r2SCAN meta-GGA predicts that a Li2B(0 1 0) slab in Cmcm, No. 63 has a surface energy γ of 0.71 J/m2.

r2SCAN+rVV10 gives SrTh3As4 in Pmmm, No. 47 an atomic volume of 27.7 A^3/atom.